First-principles data

With HISS, we obtain for O-deficient site (V_O) with added H close to the a-HfO$_{2}$/a-InGa$_{3}$Zn$_{2}$O$_{8}$ interface (depth in a-HfO$_{2}$ = 0.1 Å, relative to interface 2) (remark: one site in one model; shallow levels aren't counted; the passivant doesn't stay bonded at the defect; a nearby site is lower; a lower state of another sort isn't counted) a stable charge state at the VBM of amorphous InGa$_{3}$Zn$_{2}$O$_{8}$ of 3 e and a stable defect charge for the Fermi level at the bottom of the conduction band of amorphous InGa$_{3}$Zn$_{2}$O$_{8}$ of 1 e.